First-principles data

DFT-r2SCAN gives Ta2V2CN3 (Fmm2) an E_mix (ref. TaVN2 and TaVC2, both Pmm2) of 0.853 meV/atom.